Formula; Symmetry; Theory; Remark; Heat of formation [eV atom⁻¹]
Ba2Hg; I4/mmm; r2SCAN; -; -0.4
MgLaCuP2; P3m1; r2SCAN; -; -1.1
ZrNbGa4; F-43m; PBEsol; -; -0.4
Ga3AlN3Sb; Cm; PET-MAD-S 1.6 (machine-learned potential); -; -0.3
C2GeSi7; Imm2; HSE06; doubtful: it includes the strain energy of another functional's geometry; 0.3
Ba3Y2S6; I4/mmm; LDA; -; -2.2
TiZr3N4; Pmmm; SOGGA11; -; -1.8
Ga6AsP2Sb3; C2/m; r2SCAN; -; 0.0